DFT results

compound  symmetry  system  method  remark  result  expt.
rhombohedral CdI₄La₂S₂  R3̄m  -  r²SCAN+rVV10  -  calculated energy band gap 2.4 eV  -
rock-salt SZr  -  -  PBE  -  B_0 135 GPa  -
monoclinic CsFe₂RbTe₄  Cm  -  r²SCAN+rVV10  -  E_f -0.6 eV/atom  -
Cu7S6  R-3m  -  r2SCAN  -  magnetic moment 0.0 μB/atom  -
monoclinic AlB₂Ir₄RhSc₂  P2/m  -  r2SCAN  -  density ρ 12.68 g/cm^3; decomposition energy ΔE_d (compound minus competing phases) -1 meV per atom; cohesive energy (E_coh) 6.80 eV/atom; density of states at the Fermi level 0.12 per eV per atom  -
monoclinic HgIn₂S₃Se  P2₁/m  -  r²SCAN+rVV10  -  magnetic moment 0.0 μB/atom  -
LaRh2Al3  Cmcm  -  r2SCAN  -  magnetic moment 0.0 μB/atom  -
zinc-blende BrCu  -  compare: mixture  BEEF-vdW  relaxed again to a volume 11% larger than its try's  E_f (BEEF-vdW) -0.274 eV/atom; BEEF-vdW ensemble spread in E_form 0.137 eV/atom; uncertainty in the energy above the competing-phase mixture 58 meV per atom; fraction of the ensemble in which it is lower in energy than the mixture of competing phases 23 %  formation enthalpy -104.6 kJ/mol, or -0.5421 eV/atom (sphalerite)
rhombohedral F₃MgTl  R3̄  -  r²SCANh  -  magnetic moment 0.0 μB/atom  -
orthorhombic O₃Sb₂  Cmc2₁  -  r²SCAN+rVV10  -  magnetic moment 0.0 μB/atom  -
Be3H4ClF  P1  -  HSE06  -  mean atomic volume 11 Å3/atom  -
TlCo2AlO6  C2/m  -  r²SCAN+rVV10  -  mean atomic volume 11 Å3/atom  -
CsYZn2Po4  P-3m1  -  r2SCAN  -  mean atomic volume 37 Å3/atom  -
FeO₄V-IV  -  -  r²SCAN+rVV10  -  magnetic moment 0.0 μB/atom  -
cubic CaLu₂O₄  Fd3̄m  -  r2SCAN  -  magnetic moment 0.0 μB/atom  -
triclinic BaGe₂HgSe₆  P1  -  HSE06  -  calculated E_g^dir 2.40 eV  -
orthorhombic CoSi₃Y  Cmcm  -  r2SCAN  -  density ρ 4.95 g/cm^3; decomposition energy ΔE_d (compound minus competing phases) 53 meV per atom; cohesive energy (E_coh) 5.14 eV/atom; density of states at the Fermi level 0.31 per eV per atom  -
K3Zn2Fe2S6  C2/m  -  r2SCAN  -  density ρ 2.98 g/cm^3; decomposition energy ΔE_d (compound minus competing phases) 53 meV per atom; cohesive energy (E_coh) 3.54 eV/atom  -
monoclinic O₃RbTa  C2/m  -  r2SCAN  -  mean atomic volume 17 Å3/atom  -
triclinic Cu₂O₅W  P1̄  -  r2SCAN  -  density ρ 7.11 g/cm^3; decomposition energy ΔE_d (compound minus competing phases) 60 meV per atom; cohesive energy (E_coh) 5.22 eV/atom  -
monoclinic GeO₅RuSr  C2/c  -  a test of r²SCAN's magnetic order (no splitting calculated)  -  mean altermagnetic spin-splitting energy calculated with the HSE06 hybrid functional 0.000 eV  -
monoclinic Fr₄S₅Sb₂  Cm  -  r²SCAN+rVV10  -  density ρ 5.23 g/cm^3  -
CuTiSnS4  Imma  -  r2SCAN  -  mean atomic volume 20 Å3/atom  -
tetragonal FeLaMnS₄  P4/nbm  -  r2SCAN  -  mean atomic volume 23 Å3/atom  -
monoclinic O₅Te₂  P2₁  -  PBE  -  magnetic moment 0.0 μB/atom  -
monoclinic F₇Sc₂Tl  C2/m  -  r²SCAN+rVV10  -  density ρ 4.35 g/cm^3; decomposition energy ΔE_d (compound minus competing phases) 49 meV per atom; cohesive energy (E_coh) 5.50 eV/atom  -
rhombohedral AgCaCuF₆  R3̄  -  r2SCAN  -  density ρ 4.09 g/cm^3; cohesive energy (E_coh) 3.96 eV/atom  -
Ho3Au4  R-3  -  PBE  -  B_0 91 GPa  -
SrMg2Sb2  P-3m1  -  PBE  -  E_f -0.8 eV/atom  -
CsLa2CuSe6  C2/m  -  r²SCAN+rVV10  -  E_f -1.5 eV/atom  -
monoclinic CH₃PCl₃  Cm  -  r²SCAN+D4  -  density ρ 1.50 g/cm^3; decomposition energy ΔE_d (compound minus competing phases) 30 meV per atom  -
rhombohedral Be₂CrF₇  R3̄m  -  r²SCAN+U  -  density ρ 2.27 g/cm^3; decomposition energy ΔE_d (compound minus competing phases) 30 meV per atom  -